First-principles data

Crystal & Symmetry & Functional & Remark & Result \\
\hline
Sr3CaSO3 & Pm-3m & rSCAN & - & directionally averaged hole effective mass (harmonic mean) 0.797 m0 \\
KHCl2 & #140 & GGA-PBEsol & doubtful & directionally averaged hole effective mass (harmonic mean) 1.294 m0 \\
CaSr3S2O2 & #65 & AM05 & - & directionally averaged hole effective mass (harmonic mean) 0.796 m0 \\
LuSbBr6 & #5 & r²SCAN+D3(BJ) & - & directionally averaged hole effective mass (harmonic mean) 1.683 m0 \\
CuNa5SbAs & #160 & r²SCAN+D3(BJ)+SOC & - & directionally averaged hole effective mass (harmonic mean) 0.477 m0 \\
Zn2Sc3InO8 & R-3m & TASK & doubtful & directionally averaged hole effective mass (harmonic mean) 1.664 m0 \\
SnIn2SrO6 & #148 & r²SCAN+D3(BJ) & doubtful & directionally averaged hole effective mass (harmonic mean) 2.429 m0 \\
AlGa3As2Sb2 & #35 & TASK & - & directionally averaged hole effective mass (harmonic mean) 0.146 m0 \\
BaSbBiO6 & #149 & PBEsol+U & doubtful & directionally averaged hole effective mass (harmonic mean) 4.358 m0 \\
IrNbSi & #216 & GGA-PBEsol & doubtful & directionally averaged hole effective mass (harmonic mean) 0.379 m0 \\
ScGeNO2 & Imma & r²SCAN & - & directionally averaged hole effective mass (harmonic mean) 0.717 m0 \\
InMg2NaSeS3 & #8 & r²SCAN & - & directionally averaged hole effective mass (harmonic mean) 0.916 m0; maximum zone-centre phonon frequency ω_max of the modelled cell 330.5 cm^-1; energy relative to the composition-weighted average of NaMg2InSe4 and NaMg2InS4 in their I-42m forms 2.117 meV/atom \\
Tl2K2SeS3 & #42 & LDA & - & directionally averaged hole effective mass (harmonic mean) 0.882 m0; energy relative to the composition-weighted average of KTlSe2 and KTlS2 in their I4/mcm forms 4.464 meV/atom \\
ScCuSi2O6 & #155 & GGA-PBEsol & doubtful & directionally averaged hole effective mass (harmonic mean) 3.546 m0 \\
NaSrSCl & R3m & LDA & - & directionally averaged hole effective mass (harmonic mean) 1.397 m0 \\
ordered Mg0.875Hg0.125O & #65 & r²SCAN & - & directionally averaged hole effective mass (harmonic mean) 1.373 m0 \\
CdPb5Se3Te3 & #156 & GGA-PBEsol & - & directionally averaged hole effective mass (harmonic mean) 0.203 m0; Voigt–Reuss–Hill shear modulus 21.77 GPa; E_Hill 57.19 GPa; C11 75.16 GPa; C12 38.40 GPa \\
Ga4NAs2Sb & #121 & TASK & - & directionally averaged hole effective mass (harmonic mean) 0.198 m0 \\
AuRb2Cs2IBr2 & #65 & rMS-RPBEl & doubtful & directionally averaged hole effective mass (harmonic mean) 3.412 m0 \\
MgCd5S4TeSe & #6 & r²SCAN+D3(BJ)-ATM & - & directionally averaged hole effective mass (harmonic mean) 0.454 m0 \\
Na3SeO4F & #215 & TASK & doubtful & directionally averaged hole effective mass (harmonic mean) 6.369 m0 \\
PtO2F2 & #2 & r²SCAN+rVV10 & - & directionally averaged hole effective mass (harmonic mean) 3.187 m0 \\
In2TlH3F6 & #12 & GGA-PBEsol & doubtful & directionally averaged hole effective mass (harmonic mean) 2.241 m0 \\
AlYO3 & #148 & LDA & - & directionally averaged hole effective mass (harmonic mean) 1.596 m0 \\